{"compound": "La3Re2O10", "space_group": "C2/m, No. 12", "system": "temperature: 300", "method": "Boltzmann equation in PET-OMat, on a structure that the potential relaxed and DFT didn't", "remark": "without scattering by spins", "lattice thermal conductivity along the b axis at room temperature from the Boltzmann transport equation with a machine-learning potential [W m⁻¹ K⁻¹]": 2.40, "κL along c at room temperature (MLIP-BTE) [W m⁻¹ K⁻¹]": 1.94}